r2SCAN meta-GGA gives the (001) facet of MoRu6 intermetallic (C2/m) (11.9-Å-thick slab) a mean density of states in a window of roughly ±0.2 eV centred on E_F of 1.115 states/eV per atom.